formula & case & method & remark & ground-state partial charge on Mo from Bader analysis [e] & final-state partial charge on Mo from Bader analysis, including the charge of the core hole [e] \\
\hline
clean Mo(110) & surface Mo atom (bonded to 10 Mo, and to C of the adsorbate; level with the adsorbate-free surface's top heavy atom; one of 2 alike) beside the adsorbed product of the step ZnEt2 → ZnEt* + Et*, coverage = 0.89/nm2 & r2SCAN on r2SCAN+rVV10 geometries & the product may have lower forms & 0.10 & -0.33 \\